Simulation summary

compound, space group, case, method, remark, result
alpha-aluminium oxide, -, "Mg_Al, net magnetization 2 μB (q = +1), 1 μB (q = 0)", DD-r2SCAN, such values missed their lab check, vertical emission energy for recombination of a conduction band electron with the defect in charge state +1 6.97 eV; E_abs for hole photoemission to the valence band from q = +1 (vertical) 3.18 eV
monoclinic hafnium dioxide, P2_1/c, "(V_O + N_O) complex, on O bonded to 4 Hf at 2.20 Å on average and O bonded to 3 Hf at 2.08 Å on average, magnetization 1 μB per cell at charge 0 and 0 μB per cell at charge -1, not the lowest-energy form at charge -1", HSE06, such energies were too low in their lab check, "vertical emission energy for recombination of a conduction band electron with the defect in charge state 0 0.24 eV; E_opt (vertical), electron photoionization to the conduction band from charge -1 2.24 eV"
monoclinic gallia, -, "P_O, at the O site with 3 Ga neighbors (average distance 1.91 Å), spin moment 1 μB in the 0 charge state and 0 μB in the -1 charge state", HSE06, one charge is never the lowest (negative U); such energies were too low in their lab check, "vertical emission energy for recombination of a conduction band electron with the defect in charge state 0 0.32 eV; E_opt (vertical), electron photoionization to the conduction band from charge -1 2.53 eV"
4H-silicon carbide, P6_3mc, "complex formed by a vanadium substitutional on Si and a Cl substitutional on C, on the quasi-cubic site of C and the quasi-cubic site of Si, net spin 3 μB at charge +1 and 2 μB at charge 0", DD-r2SCAN, the spin is unsure; such values missed their lab check, "vertical emission energy for recombination of a conduction band electron with the defect in charge state +1 0.30 eV; E_opt (vertical), electron photoionization to the conduction band from charge 0 1.15 eV; photon energy of vertical emission on hole capture at charge 0, if radiative 2.35 eV; E_abs for hole photoemission to the valence band from q = +1 (vertical) 3.20 eV"
monoclinic zirconium oxide, -, "Be_Zr, net magnetization 1 μB (q = -1), 0 μB (q = -2)", HISS, it has rearranged away from the named sites; one charge is never the lowest (negative U); the host also self-traps holes; such values missed their lab check, "photon energy of vertical emission on hole capture at charge -2, if radiative 0.09 eV; E_abs for hole photoemission to the valence band from q = -1 (vertical) 3.04 eV"